Computed values

compound & symmetry & case & method & remark & result \\
\hline
cobalt gallium germanide CoGaGe & Pnma & - & HSE06 & - & DOS within ~0.4 eV of E$_{F}$ 0.408 states/eV per atom \\
GeP & - & point defect Se$_{\mathrm{P}}$ in a sheet, 1 out of 24 & r²SCAN & doubtful & WF 4.3 eV \\
BaAgSbSe$_{3}$ & P2$_{1}$/m & - & HSE06 & doubtful & harmonic mean of the directional hole effective masses 0.884 m₀ \\
intermetallic TiFePd$_{4}$ & Cmmm & - & r²SCAN+rVV10 & - & DOS within ~0.4 eV of E$_{F}$ 0.624 states/eV per atom; spin polarization near E$_{F}$ -41.42 %; max. atomic spin moment m$_{s}$ 3.163 μB \\
intermetallic Ta$_{2}$WMo & Fm$\bar{3}$m & substitutional vanadium on the molybdenum site, 1 out of 8 & HSE06 & - & energy of substitution 0.4 eV \\
Cr3CN & Cmcm & (110) surface, 5.3 Å film & GGA-PBEsol & - & surface energy γ 2.9 J/m² \\
Ta3W5 & R32 & - & RPA@r²SCAN & - & ΔH$_{mix}$ from the Pm$\bar{3}$n end members W and Ta -23.31 meV per atom \\
Pb$_{5}$S$_{2}$SeTe$_{2}$ & C2/m & (0 1 0) slab, 4.4-Å-thick slab & HSE06 & - & surface energy γ 0.2 J/m² \\